Simulation summary

1. Pb2ZrTiO6 in R3m, Si on O's site, on the 9b site with 1 Ti + 1 Zr neighbours at a mean 2.05 Å: r²SCAN with HSE06 band edges (remark: such peaks were too low in GaN) luminescence band maximum for radiative capture of a hole by the defect with charge +2 1.72 eV
2. polar orthorhombic hafnia in Pca2_1, Ag replacing Hf: r²SCAN with HSE06 band edges (remark: such peaks were too low in GaN) peak emission energy Eem for electron capture at charge -2 (if radiative) 2.11 eV